DFT results

Task: estimate the ωB97X-D3(BJ) result for gaseous InCl2Br⁻ (doublet, anion of: bromodichloroindium).
Answer: In-Cl distance (center to ligand) 2.429 Å, In-Br distance 2.570 Å, smallest Br-In-Cl angle 107 degrees, largest Br-In-Cl angle 108 degrees and Cl-In-Cl angle 107 degrees

Task: estimate the ωB97X-D3(BJ) result for gaseous InCl(NMe3)⁻ (doublet, anion of: chloro(trimethylamine)indium).
Answer: In-Cl distance 2.622 Å, In-N distance 2.790 Å and Cl-In-N angle 81 degrees

Q: What does ωB97X-D3(BJ) give for gaseous InCl(AsH3)⁻ (doublet, anion of: (arsine)chloroindium)?
A: The In-Cl distance is 2.627 Å, the In-As distance is 3.274 Å and the As-In-Cl angle is 65 degrees.

Task: estimate the PBE0-D3(BJ) result for gaseous InCl2(NH2).
Answer: In-Cl distance (centre to ligand) 2.310 Å, In-N distance (centre to ligand) 2.002 Å, intrinsic atomic orbital charge on the central In 1.07 e and Bader charge on the central In 1.62 e

Task: estimate the ωB97X-D3(BJ) result for gaseous InCl(OEt)⁻ (singlet, anion of: chloro(ethoxo)indium).
Answer: In-Cl distance 2.578 Å, In-O distance 2.096 Å and Cl-In-O angle 96 degrees

Q: What does ωB97X-D3(BJ) give for gaseous InCl(PH3) (name: chloro(phosphine)indium)?
A: The In-Cl distance is 2.441 Å, the In-P distance is 3.241 Å and the Cl-In-P angle is 71 degrees.

Q: What does ωB97X-D3(BJ) give for gaseous InClI2⁻ (doublet, anion of: chlorodiiodoindium)?
A: The In-Cl distance is 2.429 Å, the In-I distance (center to ligand) is 2.746 Å, the Cl-In-I angle is 107 degrees and the I-In-I angle is 109 degrees.

Task: estimate the ωB97X-D3(BJ) result for gaseous InCl(OH)⁺ (singlet, cation of: chloro(hydroxo)indium).
Answer: In-Cl distance 2.192 Å, In-O distance 1.886 Å and Cl-In-O angle 174 degrees

Task: estimate the ωB97X-D3(BJ) result for gaseous InCl(OiPr)⁻ (singlet, anion of: chloro(isopropoxo)indium).
Answer: In-Cl distance 2.577 Å, In-O distance 2.097 Å and Cl-In-O angle 96 degrees

Q: What does ωB97X-D3(BJ) give for the vapor-phase conversion of InCl3 and SiCl3 into InCl2 and SiCl4 by an abstraction mechanism?
A: The In-Cl distance (reacting bond in the first reactant) is 2.28 Å, the In-Cl Mayer bond order (reacting bond in the first reactant) is 1.06 and the Hirshfeld charge on the In in the first reactant is 0.67 e.

Task: estimate the PBE0-D3(BJ) result for gaseous InCl2(StBu).
Answer: In-Cl distance (centre to ligand) 2.313 Å, In-S distance (centre to ligand) 2.347 Å, intrinsic atomic orbital charge on the central In 0.87 e and Bader charge on the central In 1.47 e

Task: estimate the ωB97X-D3(BJ) result for the product complex of the gas-phase protolysis InCl3 + HI → InCl2I + HCl (singlet).
Answer: In-Cl distance (bond that the reaction breaks) 2.78 Å, In-Cl Mayer bond order (bond that the reaction breaks) 0.30, H-I distance (bond that the reaction breaks) 4.68 Å, H-I Mayer bond order (bond that the reaction breaks) 0.00, In-I distance (bond that the reaction forms) 2.59 Å and In-I Mayer bond order (bond that the reaction forms) 1.11

Task: estimate the ωB97X-D3(BJ) result for gaseous InCl(AsH3) (name: (arsine)chloroindium).
Answer: In-Cl distance 2.438 Å, In-As distance 3.307 Å and As-In-Cl angle 71 degrees

Task: estimate the ωB97X-D3(BJ) result for gaseous InCl(OiPr) (name: chloro(isopropoxo)indium).
Answer: In-Cl distance 2.347 Å, In-O distance 2.003 Å and Cl-In-O angle 113 degrees

Task: estimate the ωB97X-D3(BJ) result for gaseous InCl2(NMe3) (name: dichloro(trimethylamine)indium).
Answer: In-Cl distance (center to ligand) 2.379 Å, In-N distance 2.326 Å, Cl-In-Cl angle 114 degrees and Cl-In-N angle 95 degrees

Q: What does ωB97X-D3(BJ) give for the precursor complex in the gas-phase ligand metathesis of InCl3 with Zn(C2H5)2 giving In(C2H5)Cl2 and Zn(C2H5)Cl (singlet state)?
A: The In-Cl distance (bond that the reaction breaks) is 2.31 Å, the In-Cl Mayer bond order (bond that the reaction breaks) is 0.96, the Zn-C distance (bond that the reaction breaks) is 1.98 Å, the Zn-C Mayer bond order (bond that the reaction breaks) is 0.92, the In-C distance (bond that the reaction forms) is 3.29 Å and the In-C Mayer bond order (bond that the reaction forms) is 0.00.

Q: What does ωB97X-D3(BJ) give for gaseous InCl(NH2)2⁻ (doublet, anion of: diamidochloroindium)?
A: The In-Cl distance is 2.507 Å, the In-N distance (center to ligand) is 2.121 Å, the smallest Cl-In-N angle is 101 degrees, the largest Cl-In-N angle is 108 degrees and the N-In-N angle is 107 degrees.

Task: estimate the ωB97X-D3(BJ) result for the metathesis reaction In(CH3)3 + BCl3 → In(CH3)2Cl + BCl2CH3 in the gas phase.
Answer: In-Cl distance (new bond in the first product) 2.36 Å, In-Cl Mayer bond order (new bond in the first product) 0.92, Hirshfeld charge on the In in the first product 0.62 e, B-C distance (new bond in the second product) 1.56 Å, B-C Mayer bond order (new bond in the second product) 1.21 and Hirshfeld charge on the B in the second product 0.18 e

Task: estimate the ωB97X-D3(BJ) result for gaseous InCl2(OH2) (name: aquadichloroindium).
Answer: In-Cl distance (center to ligand) 2.369 Å, In-O distance 2.384 Å, Cl-In-Cl angle 115 degrees and Cl-In-O angle 86 degrees

Q: What does ωB97X-D3(BJ) give for gaseous InCl2(OtBu)⁺ (doublet, cation of: (tert-butoxo)dichloroindium) (remark: the ion is at best metastable)?
A: The In-Cl distance (center to ligand) is 2.237 Å, the In-O distance is 2.157 Å, the Cl-In-Cl angle is 148 degrees, the smallest Cl-In-O angle is 105 degrees and the largest Cl-In-O angle is 107 degrees.

Task: estimate the ωB97X-D3(BJ) result for the metathesis reaction In(CH3)3 + Al(CH3)2Cl → In(CH3)2Cl + Al(CH3)3 in the gas phase.
Answer: In-Cl distance (new bond in the first product) 2.36 Å, In-Cl Mayer bond order (new bond in the first product) 0.92, Hirshfeld charge on the In in the first product 0.62 e, Al-C distance (new bond in the second product) 1.96 Å, Al-C Mayer bond order (new bond in the second product) 1.05 and Hirshfeld charge on the Al in the second product 0.59 e